formula & space group & case & theory & remark & heat of solution of bulk osmium at the Ta-rich limit [eV] & heat of solution of bulk osmium at the N-rich limit [eV] \\
\hline
tetragonal Ta₄N₅ & I4/m, tetragonal & osmium replacing nitrogen, lowest of the nonequivalent sites, elemental-reference or zero-vacancy-energy bounds for the rich limits, equilibrium with other compounds disregarded & RPBE on r2SCAN geometries & not checked against measurements & 2.99 & 4.40 \\